Calculated properties

HgPb3S4 [Pm-3m] | GGA-PBE (remark: doubtful: it includes the strain energy of another functional's geometry) | mixing enthalpy with respect to Fm$\bar{3}$m PbS and Fm$\bar{3}$m HgS 20.03 meV/atom